{"formula": "the reaction SiCl4* → SiCl3* + Cl* on Si-terminated PtSi(011) (axes b < a < c) precovered with 3.8 CH2CHCH2 per nm²", "case": "1.58 nm² cell", "xc": "optB88-vdW//rev-vdW-DF2", "remark": "the same calculation in rev-vdW-DF2 missed its lab check on clean surfaces' barriers; the barrier may be too high, as the path starts above the reactants' lowest state; the barrier may be too low, as DFT didn't follow the whole path", "activation energy from the adsorbed reactant [eV]": 1.22, "transition-state energy referenced to the vapour-phase reactant [eV]": 0.54}